Simulation summary

PBEsol predicts that the band of the Si-O stretch of OH bonded to Si (2 modes per cell) at the reacting site after the step Hf-O-H* + GaMe3 → Hf-O-GaMe2* + CH4 (earlier: HfCl4 binds at O-H and loses Cl as HCl, then H2O replaces the grafted group's Cl with OH, releasing HCl (three times)) on α-cristobalite SiO2(101) with 4.9 single silanols per nm² (1.6 nm² cell) (remark: not checked against measurements; the product may have lower forms) has an infrared intensity (per cell, field normal to the surface) of 120 km/mol.